Calculated properties

crystal  space group  system  method  remark  result
SrCa2P2  P-3m1  interstitial P, in the growth that favours it most  r2SCAN+rVV10 with HSE06 band edges  further charges may be stable  formation energy with Fermi level in mid gap 2.29 eV
Ba3P2O8  #166  substitutional N impurity at the O site, Wyckoff site 18h, x = 0.15, y = 0.85, z = 0.57  r2SCAN with HSE06 band edges  -  zero phonon line (electron capture at charge 0) 4.18 eV; relaxation energy (electron capture at charge 0) 1.19 eV; mean phonon energy (electron capture at charge 0) 73 meV; lower bound on the Huang Rhys factor (electron capture at charge 0) 16.2; classical barrier to nonradiative capture (electron capture at charge 0) 1.89 eV; emission peak if radiative (electron capture at charge 0) 2.99 eV
LiBH4·H2O(100) surface  #14  top layer H, then H and H  r2SCAN+rVV10  -  surface energy 0.16 J/m²
TaInSr2O6  #12  antisite Sr on the In sublattice  r2SCAN with HSE06 band edges  -  emission width at 300 K (electron capture at charge 0) 0.76 eV
Ni0.125Mg0.875WO4  #13  substitutionally disordered alloy  r2SCAN+U  -  mixing energy 0.2 meV/atom; interaction parameter 0.013 eV per shared site; net spin moment 0.00 μB/atom; density 7.02 g/cm³; volume above Vegard's law 0.0 %
Al5CoMn4(105) surface  #123  top layer Al5CoMn4, then Al5CoMn4  DFT-r2SCAN  -  work function 4.68 eV
SbAsSe3  Pnma  -  r2SCAN+rVV10 with HSE06 band edges  -  p type limit above valence band 0.01 eV; n type limit below conduction band 0.16 eV
Zn2HgMgSe4  #121  interstitial H, under the most favorable growth conditions for the defect  r2SCAN+rVV10 with HSE06 band edges  -  formation energy with Fermi level at valence band top (charge +1) 0.46 eV; formation energy with Fermi level at valence band top (charge -1) 3.69 eV
ZrB12  Fm-3m  neutral Zr vacancy, Zr-rich  DFT-r2SCAN  -  formation energy 5.06 eV
GaSc3O6  #148  substitutional Zr impurity at the Sc site  r2SCAN with HSE06 band edges  further charges may be stable  zero phonon line (hole capture at charge 0) 5.43 eV; relaxation energy (hole capture at charge 0) 0.79 eV; mean phonon energy (hole capture at charge 0) 76 meV; lower bound on the Huang Rhys factor (hole capture at charge 0) 10.5; classical barrier to nonradiative capture (hole capture at charge 0) 6.75 eV; emission peak if radiative (hole capture at charge 0) 4.63 eV
KMo3Te3  P63/m  (10-10) surface, ending in Te over K, Te and Mo  r2SCAN+rVV10  -  surface energy 0.28 J/m²
Ga3Pd2La(10-11) surface  #191  top layer half a layer of Ga, then Pd  DFT-r2SCAN  -  work function 4.10 eV